Computed values

When Ti3TaC2N2 [I4/mmm] is calculated with PET-OMAD-S (machine-learned potential), the modulus of rigidity (Hill average) is 169.2 GPa, the Hill-averaged Young's modulus is 415.7 GPa, the C11 is 569.1 GPa, the C12 is 95.05 GPa, the C13 is 101.3 GPa and the C33 is 564.5 GPa.

We ran MACE-MPA-0 (machine-learned potential) on Heusler SnPd2Hf and found that its modulus of rigidity (Hill average) is 40.81 GPa, its Hill-averaged Young's modulus is 112.0 GPa, its C11 is 175.6 GPa, its C12 is 131.6 GPa, its C44 is 61.66 GPa and its Poisson's ratio (Hill) is 0.372.

We ran PET-OMat-S (machine-learned potential) on WVTi2 [Fm-3m] and found that its modulus of rigidity (Hill average) is 23.18 GPa, its Hill-averaged Young's modulus is 65.87 GPa, its C11 is 165.7 GPa, its C12 is 125.0 GPa, its C44 is 25.27 GPa and its Poisson's ratio (Hill) is 0.421.

When Ca4AsSe2Cl [I4/mmm] is calculated with PBE0, the modulus of rigidity (Hill average) is 30.59 GPa, the Hill-averaged Young's modulus is 74.62 GPa, the C11 is 107.8 GPa, the C12 is 19.74 GPa, the C13 is 19.15 GPa and the C33 is 73.65 GPa.